| Crystal | Space group | Functional | Remark | Energy of mixing ΔE_mix (reference states: YCo5 and YIr5, both in space group P6/mmm) [meV/atom] |
|---|---|---|---|---|
| orthorhombic YCoIr4 | #65 | MACE-MPA-0 (machine-learned potential) | doubtful: the cell and its end members may not have kept one structure | -39.32 |